Calculated properties

According to DFT-PBEsol, GaAlB2Sb4 [Pmm2] has a formation energy of 0.63 eV per atom.
According to DFT (r2SCAN), SrNi2BiP [I4mm] has a density of 7.291 g/cm³, a mean distance to the nearest neighbour of 2.497 Å, a lattice constant a of 3.990 Å, a lattice constant c of 12.73 Å and a mean distance from the Ni site to its 2 nearest neighbours of 2.212 Å.
At the DFT (r2SCAN) level, Ba2SrTi3O9 [Cmmm] ([100] axis strained uniaxially by +2.4%) shows a computed smallest direct gap of 2.280 eV.
According to DFT (LDA), vacancy-ordered double perovskite Cs2TeCl6 [Fm-3m] (-1.5% uniaxial strain along [110]) (remark: doubtful) has a hole mass (harmonic mean over directions) of 1.520 m_e.